1. Ta3W2Mo [Cmmm], neutral W vacancy (site 3 of 3), 36-atom cell, from the pure elements: N12 (remark: doubtful: it includes the strain energy of another functional's geometry) defect formation energy 3.5 eV
2. La5Ag4Cu [P4/mmm], (101) surface, 10.8 Å film: DFT (r2SCAN) surface energy 1.0 J/m²